When CH₃O adlayer on the Si-terminated CoSi₂ (111) facet (slab area 1.12 × 10⁻¹⁴ cm² per cell) is calculated with optB88-vdW//rev-vdW-DF2 (remark: not checked against measurements; the surface itself rearranges; at best metastable in rev-vdW-DF2; may be far too high, as forms that rebuild the surface were set aside), the average formation energy ΔE_form per adsorbed species at 13.5 adsorbates/nm², with gaseous CH₄, H₂O and H₂ as references is 1.01 eV.

When the reaction O-H* + AlEt3 → O-AlEt2* + C2H6 (AlEt3 = triethylaluminium) at a full inhibitor layer of (dimethylamino)trimethylsilane (bound by SiMe3(NMe2) + H* → SiC3H9* + C2H7N; 0.7 per nm²) on SiOCH, modeled as methylated amorphous SiO₂ with 2.8 Si-CH₃ and 1.4 OH per nm² (surface cell area 1.45 nm², p = 10 Pa) is calculated with transition-state theory on ωB97M-V//r²SCAN+rVV10 (remark: not checked against measurements; one patch of a glass that a learned potential made; the slab may have a lower form; with estimated vibrations), the log10(r_net / s⁻¹) per site at 150 °C, competing reactions neglected is -8.8, the log10(r_net / s⁻¹) per site at 250 °C, competing reactions neglected is -7.5 and the log10(r_net / s⁻¹) per site at 350 °C, competing reactions neglected is -6.7.

When the gas-phase reaction NbCl → Nb + Cl is calculated with a collision-limit estimate on ωB97M-V//PBE0-D3(BJ) (remark: not checked against measurements; spin-orbit coupling is treated only roughly), the log10(k∞,max/s⁻¹) at 200 °C is -33.6, the log10(k∞,max/s⁻¹) at 300 °C is -25.1 and the log10(k∞,max/s⁻¹) at 400 °C is -19.2.

We ran harmonic transition-state theory on r²SCAN+rVV10//rev-vdW-DF2 on the elementary step CO₂* → CO* + O* on Si-terminated MoSi₂(112) (tetragonal phase) at an initial O* coverage of 7.3 nm⁻² (slab area 1.24 × 10⁻¹⁴ cm² per cell) (remark: the same calculation in rev-vdW-DF2 missed its lab check on clean surfaces' barriers; the surface itself rearranges; the layer rearranges into a lower form than its reference; the layer has a lower arrangement that the search missed; counts from the reactant's rearranged layer; the top may be too high, as its layer is in a higher form than the reactant's; may include a further rebuilding of the surface; only an estimate, as no saddle converged) and found that its log10 of the forward rate constant in s⁻¹ at 200 °C is 1.4, its log10 of the forward rate constant in s⁻¹ at 300 °C is 3.4, its log10 of the forward rate constant in s⁻¹ at 400 °C is 4.8 and its lg(k_rev/s⁻¹) at 300 °C, site-normalised, unit coverages is -6.1.

We ran r²SCAN+rVV10 on a single W adatom on the Re(0001) surface and found that its nearest-neighbor Re distance at the lowest-energy site is 2.42 Å, its height above the topmost atom of the clean surface at the most stable adsorption site is 1.86 Å, its atoms-in-molecules (AIM) charge at the lowest-energy site is 0.21 e, its absolute Hirshfeld spin moment of the adatom at its most stable site is 0.00 Bohr magnetons and its hcp−fcc hollow-site energy difference is -0.213 eV.

We ran ωB97M-V/C-PCM//B3LYP-D4 on the aqueous cleavage of the Hf-O bond of Hf(OH)3-OAl(OH)2(H2O) (a cluster model of doped or mixed HfO2) by H2O2 (keeping its O-O bond) (3 additional explicit waters, etchant concentration 1 mol/L, via initial coordination of the entering group to the metal) (remark: this method missed its lab check; the change with temperature is unreliable; the metal has fewer neighbors than in many solids, so may react far more easily than its film; the metal may hold too few waters; ωB97M-V's barriers on metals are below measured ones; forms with a further bridge, which can be much lower, were left out) and found that its log₁₀(k_TST/s⁻¹) per bond (80 °C, [etchant] = 1 M) is 3.0.

We ran HSE06 ΔSCF on r²SCAN geometries on interstitial platinum (Ptᵢ) in beta-Si₃N₄ (#176) (charge 0, atom: Pt with 9 N at 2.37 to 2.92 Å and 5 Si at 2.67 to 3.06 Å, part of the defect) (remark: such values missed their lab check, which had only other elements) and found that its Pt 4f core-level binding energy shift relative to substitutional Pt on the Si site in charge state 0 is -4.90 eV.

When the reaction MoCl5 → MoCl4* + Cl* at a full inhibitor layer of pyrrole (bound by pyrrole → C4H4N* + ½ H2; 3.9 per nm²), less one molecule per cell, on TiN(100) (clean surface) (1.78 nm² of surface per supercell) is calculated with optB88-vdW//r²SCAN+rVV10 (remark: not checked against measurements; from a constrained structure, not a true saddle; the inhibitors move aside, over an unknown barrier), the transition-state energy relative to the separated reactants is -2.67 eV and the shift of the transition-state energy by the inhibitor, inhibited less uninhibited surface, each at its best site is 2.40 eV.

When the gas-phase dissociative electron attachment e⁻ + Mo(cod)(CO)3 → Mo(CO)3⁻ + cod (cod: 1,5-cyclooctadiene) is calculated with ωB97M-V//ωB97X-D3(BJ) (remark: not checked against measurements), the thermochemical onset at 0 K is 1.23 eV.

When the aluminum vacancy (V_Al) in LaAl₂ (#227) is calculated with RPBE (remark: the same calculation in r2SCAN missed its lab check on diffusion in compounds), the effective E_f of the defect in stoichiometric material at 300 °C is 1.28 eV.

We ran r2SCAN on an In atom (neighbours O at 2.08, 2.10, 2.13, 2.15 and 2.16 Å; nearest metal Zn at 2.94 Å; 4.05 Å from the defect) at interstitial H (charge 0; as H on metal; nearest metals Zn at 1.6 Å, In at 2.0 Å, Zn at 2.5 Å, Zn at 2.7 Å and Ga at 3.0 Å) in glassy InGaZnO₄ (remark: a learned potential made the glass; the structure isn't a minimum in HSE06; this method's Ga and In couplings were 30 to 70% too small in two measured radicals; the isotropic part lacks core polarization; this form is never the stable one in HSE06) and found that its ¹¹⁵In Fermi contact hyperfine coupling is -38.0 MHz, its smallest-magnitude principal value of the ¹¹⁵In hyperfine tensor is -36.4 MHz, its second-strongest principal hyperfine coupling to the indium-115 nucleus is -38.2 MHz and its ¹¹⁵In hyperfine interaction along the principal axis of strongest coupling is -39.2 MHz.

When a Ga atom (bonded to 4 O at 1.83 to 1.90 Å) (the higher in coupling of 2 such) in amorphous Ga-Zn oxide (Ga:Zn = 1:5) (defect-free, quenched sample 2) is calculated with r2SCAN (remark: such values missed their lab check; a learned potential made the glass), the NQCC C_Q for Ga-71 is 10.4 MHz and the EFG asymmetry parameter η is 0.22.

When the Al vacancy at the C15-Al₂Ca(311) surface with Ca termination (without reconstruction, thermodynamically most stable termination) is calculated with RPBE (remark: the same calculation in r2SCAN missed its lab check on pure metals' adatoms; this ideal face wouldn't be stable in equilibrium), the Em (∥ [0-11]) is 0.94 eV and the diffusion activation energy Q = E_f + Em along [0-11], stoichiometric crystal at 300 °C is 1.15 eV.

When a Zn atom (bonded to 4 O; 2.40 Å from the defect) at an O vacancy (charge 0; the missing O was bonded to 2 In and 2 Zn; nearest metals Zn at 1.7 Å, In at 2.0 Å, In at 2.1 Å, Zn at 2.4 Å and In at 3.2 Å) in amorphous multicomponent oxide with In, Ga and Zn cations in a mole ratio of 1:1:2 is calculated with LAK on r²SCAN geometries (remark: such values missed their lab check; a learned potential made the glass), the ⁶⁷Zn NMR quadrupolar coupling parameter C_Q is 27.1 MHz.

When gaseous NiCl2 is calculated with PBE0-D3(BJ), the permanent electric dipole moment is 0.00 D, the highest occupied molecular orbital (HOMO) energy is -9.29 eV, the calculated E_gap (HOMO-LUMO) is 4.77 eV, the zero-point vibrational energy (ZPVE) is 6.3 kJ mol⁻¹, the standard entropy S° at 298 K is 284 J/(mol K) and the harmonic ν̃ of the most intense IR band is 526 cm⁻¹.

When Se substituting for Ru at the unstable stacking fault for 1/3[-12-10] slip on (10-10) in Ru (#194) is calculated with RPBE on r²SCAN geometries (remark: not checked against measurements), the segregation energy at the site closest to the fault plane (negative = bound) is -0.932 eV.

When CaAuIn (Pnma) (r2SCAN structure, axes b < a < c) is calculated with LAK + Boltzmann transport with a constant mean free path (remark: the same calculation in r2SCAN missed its lab check), the ordinary low-field Hall coefficient RH for B ∥ a at 295 K (negative for electrons) is 0.457 ×10⁻¹⁰ m³/C, the normal Hall coefficient at 295 K (low field along b, negative for n-type conduction) is -4.91 ×10⁻¹⁰ m³/C, the initial slope dρ_H/dB of the ordinary Hall resistivity at 295 K for B ∥ c (negative if electron-like) is -3.93 ×10⁻¹⁰ m³/C and the orientationally averaged weak-field ordinary Hall coefficient at 295 K is -2.79 ×10⁻¹⁰ m³/C.

We ran CCSD(T)//ωB97X-D3(BJ) on gaseous SbH2(NH2) (name: amidodihydridoantimony) (remark: not checked against measurements) and found that its VIE is 9.69 eV and its adiabatic ionization energy (AIE) is 8.59 eV.

We ran r²SCAN+rVV10 on hydroxylated monoclinic ZrO2(-111), with 4.5 bridging OH per nm², after replacing 4.5 OH per nm² by Cl (1.33 nm² cell) and found that its back-bond scission count per cell is 0.0.

When a single ruthenium adatom on the (100) surface of copper whose outermost layer is 25 at.% ruthenium is calculated with transition-state theory on r²SCAN+rVV10 with PBEsol's prefactor (remark: not checked against measurements; the slab's magnetism may be an artefact; the added element's arrangement is assumed), the adatom hop rate per path along the easy diffusion direction at 25 °C is 0.00034 s⁻¹, the adatom hop rate per path along the easy diffusion direction at 100 °C is 0.60 s⁻¹, the adatom hop rate per path along the easy diffusion direction at 250 °C is 3000 s⁻¹ and the adatom hop rate per path along the easy diffusion direction at 400 °C is 340000 s⁻¹.

When the reaction NH3* + F* → NH2* + HF* on Rh(111) precovered with 6.0 N per nm² (1.01 nm² cell) is calculated with harmonic transition-state theory on rev-vdW-DF2 (remark: this method missed its lab check on clean surfaces' barriers; the layer has a lower arrangement that the search missed; a lower minimum lies just before the saddle), the log10 k_fwd (s⁻¹ per site, unit coverages) at 200 °C is 3.8, the log10 k_fwd (s⁻¹ per site, unit coverages) at 300 °C is 5.3 and the log10 k_fwd (s⁻¹ per site, unit coverages) at 400 °C is 6.4.

We ran r²SCAN+rVV10 on ZnEt2 adsorbed on bare GaN(10-10) (associative (non-dissociative) adsorption at 0.55 nm⁻²) (remark: not checked against measurements; at best metastable, as a reacted form is lower in r2SCAN+rVV10) and found that its adsorption energy, defined as E(adsorbate/surface) − E(surface) − E(free adsorbate) is -1.63 eV.

When one N atom replacing one O atom in amorphous In-Ga-Zn oxide (In:Ga:Zn atomic ratio 1:2:1) (O site, originally CN = 3 with r(O–Ga) = 1.82, 1.90 Å and r(O–In) = 2.20 Å) is calculated with DD-PBE0 (remark: a learned potential made the glass; not checked against measurements, and a related check on crystals missed; a single hole may be bound too weakly; one site in one model), the effective correlation energy U is -0.03 eV.

We ran PBEsol on polar orthorhombic (Pca21) HfO2 with V on 3.12% of the cation sites and N on 1.56% of the anion sites (stress-free, one quasi-random Hf31VO63N cell) (remark: not checked against measurements) and found that its cell length a is 5.232 Å, its b is 5.008 Å and its lattice constant c is 5.037 Å.

We ran PW6B95-D3(BJ)//ωB97X-D3(BJ) on the gas-phase reaction Ru(C2H5)Cp(CO)2 + SiH(OSiH3)3 → Ru(Si(OSiH3)3)Cp(CO)2 + C2H6 (second reactant: a molecular model of a hydride; surface modeled: silica) (remark: not checked against measurements; part of the path wasn't followed, so the barrier may be higher; a far lower saddle may exist) and found that its activation enthalpy at 298 K relative to the separated reactants on the singlet surface is 115.8 kJ mol⁻¹.

We ran ωB97X-D3(BJ) on gaseous MgH(vinyl)⁺ (doublet, cation of: hydrido(vinyl)magnesium) and found that its Mg Hirshfeld charge is 0.79 e, its Hirshfeld net atomic charge of the lone H substituent at the central Mg is -0.17 e, its q_Hirshfeld(vinyl) is 0.38 e, its Hirshfeld spin density on Mg is 0.07, its Hirshfeld spin population of the monatomic H ligand on the central Mg is 0.02 and its Hirshfeld ρ_spin(vinyl) is 0.91.

When pseudomorphic Al on bare cubic TaN(100) is calculated with PBEsol (remark: the same calculation in r2SCAN+rVV10 missed its lab check on wetting; depends on the slab's thickness, as the crystal is unstable; a soft, vacancy-free slab, unlike the real crystal; the slab's layers can slide, which moves energies by 0.2 eV), the ΔE per atom for adding monolayer 1 from unstrained bulk metal (< 0 for wetting) is 0.08 eV, the surface energy change Δγ at 1 ML, with the film metal referenced to its bulk is 0.13 J/m² and the monolayer binding energy per adatom, relative to atoms in vacuum, for the first ML (> 0 if bound) is 3.73 eV.

When Pt on Ga's site in zinc-blende GaAs (F-43m) (net spin 2 μB at charge +1 and 3 μB at charge 0) is calculated with HSE06 (remark: the spin is unsure; such values missed their lab check), the luminescence band width at 0 K for capture of an electron by the defect with charge +1 is 0.10 eV and the emission FWHM at 0 K for hole capture in charge state 0 is 0.09 eV.

We ran HSE06-D3(BJ)//r²SCAN+rVV10 on the reaction C3H9OSi* + H2O → C3H10OSi + OH* at a full inhibitor layer of (dimethylamino)trimethylsilane (bound by SiMe3(NMe2) + H* → SiC3H9* + C2H7N; 2.7 per nm²) on amorphous MoO3 with 4.1 OH per nm² (a model of molybdenum's native oxide) (1.46 nm² cell) (remark: r2SCAN+rVV10 missed its lab check on layers' densities and losses; one patch of a glass that a learned potential made) and found that its energy of the adsorbed products relative to the separated reactants is -0.35 eV, its reaction energy to the fully separated products, referenced to the separated reactants is 0.49 eV and its gaseous product desorption energy is 0.84 eV.

When ZnO:Mg (P63mc, [Mg] = 1.2×10²¹ cm⁻³, 2.78% of Zn sites) (periodically repeated neutral dopants, lattice constants fixed at the undoped r2SCAN values, no SOC) is calculated with HSE06 on r²SCAN geometries (remark: this method missed its lab check), the calculated bandgap shift upon doping, measured between the host-like band edges is 0.062 eV.

When a boron-for-nitrogen substitution (B_N) in Al₇InN₈ (#8) (ordered compound, not a random alloy, Wyckoff site 2a, 4 × Al at d_avg = 1.94 Å, Δμi = 0 for every element i (relative to the pure element)) is calculated with rev-vdW-DF2 with HSE06 band edges (remark: not checked against measurements), the ΔHf (EF = E_VBM + Eg/2) is 6.59 eV and the energetically most favorable charge state, Fermi level halfway between VBM and CBM is 0.00 e.

We ran scalar-relativistic r²SCAN on an isolated pair of neutral Ar and Pb atoms (lowest electronic state found, spin-unrestricted) and found that its number of unpaired electrons (nα − nβ) at r = 0.7 Å is 2, its number of unpaired electrons (nα − nβ) at r = 0.8 Å is 2, its number of unpaired electrons (nα − nβ) at r = 0.9 Å is 2, its number of unpaired electrons (nα − nβ) at r = 1 Å is 2, its number of unpaired electrons (nα − nβ) at r = 1.1 Å is 2 and its number of unpaired electrons (nα − nβ) at r = 1.2 Å is 2.